According to DFT-LDA, orthorhombic Ga2PbSnSr3 (space group #44) (on the lattice of Sr3Ga2SnGe) has a density of states N(E) averaged over approximately EF ± 0.2 eV of 0.297 states/eV per atom. According to PET-OMat-S (machine-learned potential), monoclinic Hf2N6Ti3Zr (space group #12) (at 9 GPa) (remark: without LO-TO splitting) has a maximum zone-center phonon frequency (no LO-TO splitting) of 576 1/cm. At the DFT (PBEsol) level, CaCdLaAg (space group P4mm) shows an elastic constant C13 of 38.87 GPa, an elastic constant C33 of 64.23 GPa, an elastic constant C44 of 29.31 GPa, an intraband plasma frequency ωp (isotropic average) of 3.826 eV, a free-carrier plasma energy in the ab plane of 4.285 eV and an intraband plasma energy for polarisation parallel to the c axis of 2.682 eV. At the HISS level, trigonal AlB2N2P (space group #156) shows a computed electronic band gap of 0.00 eV. At the DFT (PBEsol) level, Pb4MgS5 (space group R-3m) shows a lowest optical phonon frequency at Γ (imaginary shown as negative) of 34.94 1/cm. According to r2SCAN meta-GGA, tetragonal BInN2 (space group #115) has a cell length a of 2.934 Å, a unit-cell parameter c of 4.660 Å, a calculated density of 6.361 g/cm^3, an average nearest-neighbor distance of 1.784 Å, a minimum first-shell distance around In of 2.114 Å and a longest In–X distance (X = first-shell neighbor) of 2.114 Å. According to DFT (PBEsol), tetragonal ordered GaAs0.5P0.5 (space group #115) (4 + 4 superlattice) has an average κL at 300 K of 28.05 W/mK, an in-plane (⊥ c) lattice thermal conductivity at 300 K of 31.43 W/mK, a κph ∥ c at 300 K of 21.31 W/mK and a direction-averaged lattice contribution to the thermal conductivity at 300 K with every element isotopically pure of 28.81 W/mK. When GaAs0.5P0.5 (alloy, F-43m) is measured, the thermal conductivity is 0.14 W/(cm K) (polycrystal, 273 K, Te-, Se- or Si-doped, n = 2-4e18 cm-3). At the LAK level, tetragonal CuHf4Pt (space group #123) shows an E_f of -0.46 eV/atom. According to DFT (PBEsol), Ag3VSSe3 (space group R3m) has a ΘD (elastic) of 162.4 K. According to r2SCAN meta-GGA, monoclinic Mg5SrTe6 (space group #12) has an orientationally averaged effective hole mass (harmonic average) of 0.353 m₀. According to LC-ωPBE, triclinic BePSb3Si2Zn (space group #1) has a cell volume per atom of 22.6 Å³/atom. At the r2SCAN meta-GGA level, tetragonal AuGaS4Sn (space group #82) (on the lattice of AgGaSnS4) shows an average nearest-neighbor distance of 2.345 Å and a mean Au-site bond distance (CN = 4) of 2.522 Å.